Calculated properties

compound & case & functional & max. NH$_{2}$ restoring force [eV/Å] & vertical displacement of NH$_{2}$ at maximum force [angstrom] & θ of ejected NH$_{2}$ (from the normal, on clearing the surface) [deg] & in-plane centre-of-mass kinetic energy of the NH$_{2}$ group as it comes free [eV] & kinetic energy of the NH$_{2}$ group about its centre of mass as it comes free [eV] & instantaneous kinetic energy of the substrate atoms as the NH$_{2}$ breaks clear [eV] \\
\hline
GaN(10-10) with a single NH$_{2}$ on each outermost Ga and a single H on each outermost N & recoil ejection of NH2 from the surface, individual trajectory after a 4.192 eV surface-normal kick toward the vacuum on NH$_{2}$ as a whole, linked to the slab by 1 N–Ga bond, its N located 0.73 Å below the uppermost atom, 0.99 nm² cell at 0 K & r2SCAN molecular dynamics & 2.96 & 0.53 & 26 & 0.06 & 0.02 & 0.08 \\